When Bi4Se2S3Te (Cm) is calculated with PBE+D3(BJ), the directionally averaged hole effective mass (harmonic mean) is 0.257 m_0 and the energy of mixing ΔE_mix (reference states: Bi4Se5Te and Bi4S5Te, both in space group C2/m) is -0.147 meV/atom. When Ga2TeSe (P-3m1) is calculated with PBE+D3(BJ), the directionally averaged hole effective mass (harmonic mean) is 0.134 m_0. We ran GLLB-SC on an ultrathin sheet of Sb3Ga3Se6Te2S and found that its directionally averaged hole effective mass (harmonic mean) is 0.387 m_0. When NaLiTa2O6 (R3) is calculated with PBEsol (remark: doubtful), the directionally averaged hole effective mass (harmonic mean) is 2.330 m_0.